At the rev-vdW-DF2 level, HfVBr6 (P-31m) (spins up-up-down) shows a mean nearest-neighbor separation of 2.609 Å.
According to PBEsol, hexagonal Fe2GaC (iron gallium carbide) (P-6m2) (-1% biaxial strain in the (10-10) plane) has a net magnetic moment μ of 0.00 μB/atom.